We ran DD-r2SCAN + one-dimensional multiphonon theory with HSE06 coupling on interstitial Pt (Pt<sub>i</sub>) in beta-Si<sub>3</sub>N<sub>4</sub> (spin state with total moment 0 μB for defect charge 0 and 1 μB for defect charge -1) (remark: one charge is never the lowest (negative U); from an extrapolated curve; such values missed their lab check badly, and real capture can be far faster) and found that its direct multiphonon capture cross-section at 300 K (electron capture at charge 0) is 1.8e-17 cm².

When As incorporated on the O sublattice (AsO) in monoclinic HfO<sub>2</sub> [P2<sub>1</sub>/c] (O site type: 3 × Hf at mean 2.08 Å, spin polarization 0 μB at q = +3 and 1 μB at q = +2, metastable minimum used for q = +3) is calculated with HSE06 + one-dimensional multiphonon theory (remark: it has rearranged away from the named sites; one charge is never the lowest (negative U); other routes probably dominate; depends on where the coupling is taken; such values missed their lab check badly, and real capture can be far faster), the direct multiphonon capture cross-section at 300 K (electron capture at charge +3) is 2e-18 cm², the direct multiphonon capture cross-section at 150 K (electron capture at charge +3) is 1.5e-18 cm², the direct multiphonon capture cross-section at 450 K (electron capture at charge +3) is 4.7e-18 cm², the direct multiphonon capture coefficient at 300 K (electron capture at charge +3) is 1.9e-11 cm³/s and the activation energy of the capture cross-section near 300 K (electron capture at charge +3) is 0.04 eV.

When Nb incorporated on the Ga sublattice (NbGa) in GaN (spin state with total moment 0 μB for defect charge +2 and 1 μB for defect charge +1) is calculated with r2SCAN + one-dimensional multiphonon theory with HSE06 coupling (remark: other routes probably dominate; such values missed their lab check badly, and real capture can be far faster), the direct multiphonon capture cross-section at 300 K (electron capture at charge +2) is 4.1e-17 cm² and the direct multiphonon capture cross-section at 300 K (hole capture at charge +1) is 1.4e-24 cm².